DFT results

| Compound | Space group | System | Method | Remark | Result |
|---|---|---|---|---|---|
| niobium on hafnium's site in a stack of monoclinic HfO₂(001) sandwiched between Ti₃AlC(001) electrodes | - | 2.2 Å from the electrode's outer plane at interface 1, at a site bonded to 6 O, 7.5×10¹³ per cm² | HSE06 | one site in one model; run without spin | electron transfer to the electrode from the defect (QTAIM/Bader), number of electrons -0.57; charge state of the Nb atom by Bader charge partitioning 1.24 e |
| interstitial oxygen in amorphous indium gallium zinc oxide (In:Ga:Zn = 10:1:1) | - | at a site where it rests at charge 0 as a peroxide ion, with O bonded to In at 2.24 Å, Ga at 2.26 Å, In at 2.27 Å, and O bonded to In at 2.14 Å, In at 2.29 Å, Fermi level at the conduction band minimum, against ½O2 | DD-PBE0 | a learned potential made the glass; not checked against measurements, and a related check on crystals missed; one site in one model | ΔE_f (charge 0) 0.97 eV; ΔE_f (charge -2) -0.59 eV |
| tetragonal rutile tin dioxide | - | N–vacancy complex (N_O–V_O), in its lowest form at each charge | DD-r2SCAN | not checked against measurements | trace of the relaxation volume tensor for q = +2, E_F at the VBM 3.7 Å³; relaxation volume for q = +2, E_F at the CBM 20.9 Å³ |
| amorphous In-Ga-Zn oxide (In:Ga:Zn = 1:3:2) | - | O atom (bonded to 2 Ga and 1 Zn; 3.66 Å from the defect) at an O vacancy (charge 0; the missing O was bonded to 1 In, 1 Ga and 2 Zn; nearest metals Ga at 1.5 Å, Zn at 1.5 Å, Zn at 2.3 Å, In at 2.7 Å and Ga at 3.4 Å) | LAK on r2SCAN geometries | such values missed their lab check; a learned potential made the glass | C_Q(¹⁷O) 4.09 MHz |
| monoclinic zirconium dioxide | P2₁/c | interstitial Na | DD-RSH-CAM | a lower state may be missing; a further charge may be stable; this method missed its lab check | max. stable charge state q 1 e; lowest stable charge state 0.00 e |
| gas-phase reaction Al(OEt)3 → AlH(OEt)2 + MeCHO | - | - | transition-state theory on ωB97M(2)//PBE0-D3(BJ) | not checked against measurements; the saddle lies below the separated products | log10 of the high-pressure-limit unimolecular rate constant k∞ in s⁻¹ at 200 °C -5.3; log10 of the high-pressure-limit unimolecular rate constant k∞ in s⁻¹ at 300 °C -1.9; log10 of the high-pressure-limit unimolecular rate constant k∞ in s⁻¹ at 400 °C 0.4 |
| amorphous SiBCN containing 8 atomic percent hydrogen (modeled as Si₂₈B₂₄N₅₄C₈H₁₀) | - | reaction B-C + H2 → B-H + H-C of one molecule with one B-C bond, at one 1.61 Å bond picked as typical, with the attacked B bonded to 2 N and 1 C, and the leaving C to 1 B and 3 Si at angles of 102°, 110° and 132° to the bond, in the product | r2SCAN+rVV10 | the glass is a bond-switching model | B–C distance (attacked atom to leaving atom) 2.78 angstrom; B(attacked)–H(attacking, from the molecule) distance 1.20 angstrom; H···H distance (attacking atom of the molecule to transferred atom) 2.24 angstrom; d(C_leaving–H_transferred) 1.09 angstrom |
| TiCl3 adsorbed on Al-terminated γ-TiAl(110) | - | - | rev-vdW-DF2 | - | shortest Ti-Ti bond length at the adsorbate/surface interface 2.67 angstrom; shortest Ti-Al distance (adsorbate Ti, surface Al) 2.84 angstrom; shortest Cl-Al distance (adsorbate Cl, surface Al) 2.37 angstrom; r_max(Ti–Cl), adsorbate-internal bonds 2.43 angstrom |
| amorphous Al2O3 on amorphous InGaZn4O7 | - | O atom (bonded to 2 Al at 1.84 to 1.85 Å and 1 In at 2.13 Å; 3.7 Å from the defect's centre; 1.6 Å into the amorphous Al2O3 from the interface) at an O vacancy with added 2 H (charge +4; 0.3 Å into the amorphous InGaZn4O7 from the interface) in a stack | r2SCAN ΔSCF on HSE06 geometries | atoms' shifts narrowly missed their lab check; one small model of the interface; includes a wider rearrangement of the stack; atoms move off their sites; the passivant doesn't stay bonded at the defect; includes this model's interface dipole | O 1s core-level shift with respect to the mean binding energy in the interior of a-InGaZn₄O₇ without the defect 1.17 eV |
| W (110), bare | - | reaction Ru(tmm)(CO)3 → C7H5O3Ru* + H* (by C-H scission; Ru(tmm)(CO)3 = tricarbonyl(trimethylenemethane)ruthenium) at a full inhibitor layer of butanal (bound by butanal → C4H7O* + ½ H2; 4.0 per nm²), 1.48 nm² cell | optB88-vdW//r2SCAN+rVV10 | not checked against measurements; an unconfirmed saddle; the inhibitors move aside, over an unknown barrier | TS energy relative to separated reactants 1.94 eV; activation barrier from the adsorbed state 2.48 eV; inhibitor-induced shift in transition-state energy (inhibited minus uninhibited surface, each at its best site) 6.52 eV |
| H atom transfer from adsorbed CH₂CNH to the Si-terminated TaSi₂(101̄2) surface, leaving CH₂CN* | - | - | RPBE//rev-vdW-DF2 | - | intrinsic activation energy of the surface step, from the adsorbed reactant 1.32 eV; transition-state energy referenced to the vapour-phase reactant -0.12 eV |
| aqueous reaction of [B(OH)₃-F]⁻ with H₃O⁺ that splits the B-F bond by acid hydrolysis | - | 3 further explicit waters, etchant at 1 mol/L, dissociative path | ωB97M-V/C-PCM//B3LYP-D4 | this method missed its lab check | Gibbs free energy of association of the separated reactants into the reactant complex at 25 °C -37.0 kJ mol⁻¹; Gibbs energy of the first transition state relative to the separated reactants (B-F breaks and H transfer, 25 °C) 7.8 kJ/mol; relative Gibbs free energy of the intermediate at 25 °C (bond broken and not replaced, separated reactants = 0) -36.5 kJ mol⁻¹; free energy of the B–O bond-forming/H-transfer transition state TS2 at 25 °C relative to the reactants at infinite separation -3.5 kJ mol⁻¹; ΔG_PC relative to isolated reactants (T = 25 °C) -6.6 kJ mol⁻¹ |
| bare (110)-oriented molybdenum surface | - | surface Mo atom (bonded to H and 10 Mo, and to C of the adsorbate; level with the adsorbate-free surface's top heavy atom) beside the adsorbed product of the step Et* → CH2=CH2* + H* (earlier: Et is adsorbed alone), coverage 0.89 per nm² | r2SCAN ΔSCF on r2SCAN+rVV10 geometries | the product may have lower forms | Mo 3d5/2 core-electron binding energy (CEBE) from E_F on a scale anchored to one measured line 227.73 eV; binding energy offset of the molybdenum 3d5/2 photoemission peak from the substrate's own peak -0.17 eV; Mo 3d5/2 XPS shift due to initial-state effects, measured from the substrate's own peak -0.04 eV; final-state contribution to the Mo 3d5/2 core-level shift relative to the substrate peak -0.13 eV |
| supported Al_6 cluster on θ-TaN(0001) terminated by a complete NH layer at the next N positions | - | lowest form found, unreacted with the surface | r2SCAN+rVV10 | this method missed its lab check; the program warned about an electronic state; the slab's magnetism may be an artefact; an idealized termination | energy per atom to break the cluster up completely into isolated adatoms on the surface -0.66 eV; energy to remove one atom from the cluster as an isolated adatom -0.86 eV; E_form per atom (vs. bulk metal) 0.40 eV; average energy per atom needed to remove all atoms of the cluster from the surface to vacuum as free atoms 3.34 eV; binding energy relative to separate adsorbed clusters of 3 and 3 atoms (positive if bound) -0.30 eV |
| Σ3 (112)[1-10] symmetric tilt grain boundary in rock-salt ZrN | - | - | PBEsol | not checked against measurements | work of separation of the interface 3.00 J m-2 |
| InGaZnO4 (R3m) with Sb on 25% of the Ga sites (3.1×10²¹ cm⁻³) | - | crystal with Ga and Zn in separate layers, periodic array of neutral dopants, at the undoped r2SCAN lattice, no spin-orbit coupling | HSE06 on r2SCAN geometries | not checked against measurements | mean energy of the Sb p level in the conduction band (above the valence band edge) 6.17 eV; bottom of the Sb p level in the conduction band (above the valence band edge) 6.15 eV; top of the Sb p level in the conduction band (above the valence band edge) 6.19 eV; filling of the Sb p level in the conduction band 0.0 %; share on Sb of the Sb p level in the conduction band 48 % |
| dissociation of adsorbed AlHCl₂ into adsorbed AlHCl and Cl on Rh(111) | - | - | harmonic transition-state theory on RPBE//rev-vdW-DF2 | - | log10 k_fwd (s⁻¹) at 200 °C 9.8; log10 k_fwd (s⁻¹) at 300 °C 10.3; log10 k_fwd (s⁻¹) at 400 °C 10.6; log10 of the probability of reaction per surface impingement from the gas at 300 °C 0.0 |
| H₃O⁺-assisted hydrolytic Si–C bond rupture in aqueous medium (Si(CH₂SiH₃)(OH)₂-CH₂SiH₃ cluster for SiC or SiCO) | - | 3 further explicit waters, etchant at 1 mol/L, direct path with no adduct | ωB97M-V/SMD//B3LYP-D4 | this method missed its lab check; a lower path may exist; probably too high, as the hydronium must stay beside the bond | gas-phase electronic contribution to the activation free energy at 25 °C 45.9 kJ mol⁻¹; contribution of implicit solvation to the free energy of activation at 25 °C 47.6 kJ mol⁻¹; ΔZPVE term in ΔG‡ (25 °C) 5.5 kJ mol⁻¹; thermal correction to ΔH‡ at 25 °C (ZPE not included) -5.1 kJ mol⁻¹; −TΔS‡ at 25 °C 64.4 kJ mol⁻¹ |
| the gas-phase reaction ZnEt2(NCMe) → ZnEt2 + MeCN | - | NCMe: acetonitrile | ωB97M(2)//PBE0-D3(BJ) | not checked against measurements; a ligand is only loosely held | enthalpy of bond dissociation at 298 K 19.2 kJ mol⁻¹ |
| C₂H₂ adsorbed on Si(100)-(2×1) with one OH and one H per dimer, all OH on the same side of the row | - | coverage 0.85 per nm², intact | r2SCAN+rVV10 | at best metastable, as a reacted form is lower in r2SCAN+rVV10 | minimum nonbonded H(ads)···O(surf) distance 2.05 angstrom; largest C-H bond length change, adsorbed minus free molecule 0.010 angstrom; largest change in C–C bond distance upon adsorption 0.003 angstrom |
| low quartz (silica) | - | Al–F complex (Al_Si–Fᵢ), charge +1, spin 1/2, about C1 symmetry | r2SCAN on HSE06 geometries | a lower, rearranged state exists; HSE06, which gave the structure, may spread the hole too far | total spin population on the Al atoms -0.01 electrons; total spin population on the F atoms 0.00 electrons; total spin population on the O atoms 1.03 electrons; total spin population on the Si atoms -0.02 electrons |
| a-SiO₂/a-InGaZnO₄ stack | - | Zn atom (bonded to 4 O at 1.97 to 2.05 Å; 6.0 Å into the amorphous InGaZnO4 from the interface) in a stack | HSE06 ΔSCF | atoms' shifts narrowly missed their lab check; one small model of the interface | Zn 2p core-level shift with respect to the mean binding energy in the a-InGaZnO₄ interior -0.19 eV |
| hexafluorobutadiene adsorbed on 4H-SiC(0001), with one OH on each top Si atom | - | coverage 1.02 per nm², intact | rev-vdW-DF2//r2SCAN+rVV10 | not checked against measurements; an idealized termination | energy of adsorption, negative when adsorption is favorable -0.35 eV |
| gaseous SeS2⁺ | - | doublet, rearranged, cation of: selenium disulfide | ωB97X-D3(BJ) | - | Se-S distance (min.) 2.222 angstrom; S–Se–S valence angle 52 ° |